r2SCAN+rVV10 predicts that TlCaF$_5$·H$_2$O (Cm) has a density of 4.87 g/cm³, an energy above competing phases of 48 meV/atom and a cohesive energy of 4.04 eV/atom.

r²SCAN predicts that Co2CuTe (P-3m1) has a density of 7.36 g/cm³, an energy above competing phases of 128 meV/atom, a cohesive energy of 3.85 eV/atom and a states at Fermi level of 0.61 per eV per atom.

r²SCAN predicts that the beryllium aluminum tantalum oxide BeAl$_7$Ta$_{16}$O$_{48}$ (Amm2) has a density of 8.33 g/cm³, an energy above competing phases of 48 meV/atom and a cohesive energy of 7.11 eV/atom.

r²SCAN predicts that the thorium hafnium oxide ThHf$_2$O$_6$ (P$\bar{3}$1m) has a density of 8.96 g/cm³, an energy above competing phases of 110 meV/atom and a cohesive energy of 7.79 eV/atom.

r²SCAN gives LiSr$_2$Mg$_2$ScN$_4$ (P2$_1$/m) a density of 3.80 g/cm³, an energy above competing phases of 32 meV/atom and a cohesive energy of 4.20 eV/atom.

r²SCAN gives In$_2$(CN$_2$)$_3$ (P$\bar{3}$1m) a density of 3.82 g/cm³, an energy above competing phases of 103 meV/atom and a cohesive energy of 5.07 eV/atom.

r²SCAN predicts that NaCuAl2S4 (Pc) has a density of 2.71 g/cm³, an energy above competing phases of 40 meV/atom and a cohesive energy of 4.15 eV/atom.

r²SCAN gives KSr$_2$Ti$_2$TaN$_6$ (P4/nmm) a density of 5.21 g/cm³ and a cohesive energy of 5.62 eV/atom.

r²SCAN predicts that the lanthanum rhenium beryllium boride LaReBeB$_3$ (Cmmm) has a density of 8.45 g/cm³, an energy above competing phases of 171 meV/atom, a cohesive energy of 5.98 eV/atom and a states at Fermi level of 0.04 per eV per atom.

r²SCAN predicts that the yttrium indium nitride YInN$_2$ (P3m1) has a density of 6.27 g/cm³, an energy above competing phases of 104 meV/atom and a cohesive energy of 4.95 eV/atom.

r²SCAN predicts that NiPdAl2 (Fm-3m) has a density of 6.97 g/cm³, an energy above competing phases of 61 meV/atom, a cohesive energy of 4.72 eV/atom and a states at Fermi level of 0.35 per eV per atom.

r²SCAN predicts that ε-bismuth trioxide (Pccn) has a density of 8.50 g/cm³, an energy above competing phases of -40 meV/atom and a cohesive energy of 3.90 eV/atom. When Bi2O3 (P21/c) is measured, the cohesive energy is 3.61 eV per atom (heats of formation). When Bi2O3 (monoclinic, P21/c) is measured, the density is 9.04 g/cm³.

r²SCAN predicts that the lanthanum gallium chromium oxide La$_3$Ga$_2$CrO$_9$ (P2$_1$2$_1$2$_1$) has a density of 7.05 g/cm³, an energy above competing phases of 2 meV/atom and a cohesive energy of 6.14 eV/atom.

r²SCAN predicts that Sc4Nb2C5 (P-3m1) has a density of 4.85 g/cm³, an energy above competing phases of 72 meV/atom, a cohesive energy of 6.75 eV/atom and a states at Fermi level of 0.26 per eV per atom.

r²SCAN gives the uranium scandium carbide USc$_6$C$_6$ (R$\bar{3}$) a density of 5.35 g/cm³, an energy above competing phases of 191 meV/atom and a cohesive energy of 6.21 eV/atom.

r²SCAN predicts that the scandium niobium lead carbide Sc$_4$Nb$_4$PbC$_6$ (P2/m) has a density of 6.14 g/cm³, an energy above competing phases of 78 meV/atom, a cohesive energy of 6.70 eV/atom and a states at Fermi level of 0.25 per eV per atom.

r2SCAN+rVV10 gives the osmium silicide Os$_2$Si (P$\bar{3}$m1) a density of 16.95 g/cm³, a cohesive energy of 7.38 eV/atom and a states at Fermi level of 0.468 per eV per atom.

r²SCAN predicts that the scandium zirconium nitride Sc$_8$ZrN$_9$ (I4/mmm) has a density of 4.66 g/cm³, an energy above competing phases of -4 meV/atom, a cohesive energy of 6.68 eV/atom and a states at Fermi level of 0.10 per eV per atom.

r2SCAN0 gives the calcium magnesium beryllium fluoride Ca$_7$Mg$_{16}$BeF$_{48}$ (Cm) a density of 2.87 g/cm³ and an energy above competing phases of 72 meV/atom.

r²SCAN gives the Ni-Pd compound NiPd$_2$ (I4/mmm) a density of 11.03 g/cm³, an energy above competing phases of 4 meV/atom, a cohesive energy of 4.30 eV/atom and a states at Fermi level of 0.84 per eV per atom.

r²SCAN predicts that the Ni-Ru-Os-Zn compound Ni$_{24}$Ru$_3$OsZn$_4$ (P4/mmm) has a density of 9.94 g/cm³, an energy above competing phases of 46 meV/atom, a cohesive energy of 4.54 eV/atom and a states at Fermi level of 0.67 per eV per atom.

r²SCAN gives the strontium lanthanum vanadium oxide Sr$_2$LaV$_2$O$_7$ (I4/mmm) a density of 5.82 g/cm³, an energy above competing phases of 7 meV/atom, a cohesive energy of 6.22 eV/atom and a states at Fermi level of 0.27 per eV per atom.

r²SCAN gives vanadium dioxyfluoride (Cc) a density of 3.49 g/cm³, an energy above competing phases of 54 meV/atom and a cohesive energy of 5.40 eV/atom.

r2SCAN+rVV10 predicts that the chromium zirconium telluride Cr$_2$ZrTe$_4$ (C2/m) has a density of 6.37 g/cm³, an energy above competing phases of 35 meV/atom, a cohesive energy of 4.00 eV/atom and a states at Fermi level of 0.37 per eV per atom.